According to DFT-r2SCAN, the (110) surface plane of cubic MnCrVSi (F-43m, no. 216) (film 8.0 angstroms in thickness) (remark: doubtful) has an E_vac − EF of 4.65 eV.